antiparallel bilayer of Bi2Se3 on InSe midway between AbbA BaCbA and AbbA CbAcB stacking, stacking listed bottom to top, anions in uppercase, layers strained to a common in-plane lattice constant; optB86b-vdW (remark: not checked against measurements; sensitive to the choice of valence shells); energy relative to AbbA BaCbA stacking 13.83 meV per unit cell; interlayer gap Δz between the interfacial atomic planes 3.043 Å